crystal & space group & method & remark & formation enthalpy [eV atom⁻¹] \\
\hline
Hf₅Sb₄ & I4/m, #87 & r²SCAN & - & -0.49 \\
NbRu₃Ge₂ & P4/mmm, #123 & r²SCAN+SOC & - & -0.25 \\
V3CrAl2C2 & P3m1 & r²SCAN & doubtful: it includes the strain energy of another functional's geometry & -0.47 \\
Ba₂InSe₄ & P2₁/m, #11 & PET-OMAD-S (machine-learned potential) & - & -1.35 \\
LaVO₄ & P2₁/c, #14 & r²SCAN+D3(BJ)-ATM & - & -3.29 \\
Ca₄Se₃ & R3̄m, #166 & HSE06 & doubtful: it includes the strain energy of another functional's geometry & -1.85 \\
Co₂NiAu₆Ga₆ & R3, #146 & vdW-DF-cx & doubtful: it includes the strain energy of another functional's geometry & -0.03 \\
TaCu₅ & P4/mmm, #123 & MACE-MPA-0 (machine-learned potential) & doubtful: it relaxed to a cell whose proportions differ from the given one's by over 8% & 0.05 \\
Cd₆Zn₆S₉TeSe₂ & P31m, #157 & rev-vdW-DF2 & doubtful: it includes the strain energy of another functional's geometry & -0.73 \\
MgMn2Cl6 & C2/m & r²SCAN+rVV10 & not the ground state & -1.87 \\
Zr₈Ga₄BC₃ & R3̄m, #166 & r²SCAN+SOC & doubtful: it includes the strain energy of another functional's geometry & -0.78 \\
V₃CrSe₈ & R3̄m, #166 & SCAN+rVV10 & doubtful: it includes the strain energy of another functional's geometry & -0.73 \\
Ba₂CrF₆ & Cmce, #64 & PBEsol & - & -3.31 \\
BaSrSi₃ & Amm2, #38 & PBEsol & - & -0.45 \\
Na₄Se₃S & P3m1, #156 & SevenNet-0 (machine-learned potential) & - & -0.83 \\
Cd3Zn2SeTe4 & R3m & r²SCAN & - & -0.58 \\
SrCaAs2P4 & P1 & PET-OMAD-S (machine-learned potential) & - & -0.61 \\
Rh₂Sn & Pnma, #62 & vdW-DF3-opt2 & doubtful: it includes the strain energy of another functional's geometry & -0.34 \\
Sr₁₂Ag₃Pt & R3̄, #148 & PBEsol & - & -0.19 \\
Ta₂Pd & P4/nmm, #129 & PBEsol & - & -0.26 \\
LaIrO₅ & C2/c, #15 & SevenNet-l3i5 (machine-learned potential) & - & -1.52 \\
Hf₂PSeS & P1, #1 & r²SCAN+D3(BJ) & - & -1.60 \\
Li₂CuPS₄ & Aem2, #39 & PBEsol & - & -0.75 \\
La2TaN3O & Immm & HSE06 & - & -1.86 \\
Ti₃RhCo₈ & P2/m, #10 & r²SCAN+rVV10 & doubtful & -0.25 \\
InAl₄As₄Sb & R3m, #160 & PBEsol & - & -0.30 \\
Cu₅Ge & C2/m, #12 & PBEsol & - & -0.02 \\
Y₂IrSi & Amm2, #38 & HSE06 & doubtful: it includes the strain energy of another functional's geometry & -0.96 \\
CoNiCu & P4mm & MACE-MPA-0 (machine-learned potential) & - & 0.09 \\
Ca₂IrGaO₆ & C2/m, #12 & PBEsol & - & -2.02 \\
Ag₂In & Cmcm, #63 & r²SCAN+SOC & doubtful: it includes the strain energy of another functional's geometry & -0.05 \\
Zr₃MoRu₂Si₃ & Amm2, #38 & r²SCAN & - & -0.93 \\